Computed values

amorphous In-Ga-Zn oxide (In:Ga:Zn = 3:2:1), In atom (bonded to 5 O and 1 H; to 5 O without the defect; 2.22 Å from the defect) at an O vacancy holding one H (charge -1; as H on metal; the missing O was bonded to 2 In, 1 Ga and 1 Zn; nearest metals Ga at 1.9 Å, Zn at 2.1 Å, In at 2.2 Å, In at 2.4 Å and In at 3.6 Å) by DFT (r2SCAN) (remark: not checked against measurements; a learned potential made the glass; it may ionize in a larger cell; metals trap two of the electrons, and in HSE06 such forms are almost never as stable as charge +1; without the cell's charged background, about 0.2 eV higher per unit of positive charge; with the core hole its sign may differ) -> In 1s binding energy shift without final-state effects, relative to the In average in the defect-free film 0.24 eV, initial-state indium 1s core-electron binding energy minus that of the same atom without the defect 0.25 eV
a-InZnO (In:Zn = 2:1), In atom (bonded to 6 O; 3.87 Å from the defect) at an O vacancy holding one H (charge -1; as H on metal; the missing O was bonded to 3 In; nearest metals In at 1.7 Å, In at 1.9 Å, In at 2.2 Å, In at 3.3 Å and In at 3.7 Å) by DFT (r2SCAN) (remark: not checked against measurements; a learned potential made the glass; it may ionize in a larger cell; metals trap two of the electrons, and in HSE06 such forms are almost never as stable as charge +1; without the cell's charged background, about 0.2 eV higher per unit of positive charge; with the core hole its sign may differ) -> In 1s binding energy shift without final-state effects, relative to the In average in the defect-free film -0.03 eV, initial-state indium 1s core-electron binding energy minus that of the same atom without the defect 0.28 eV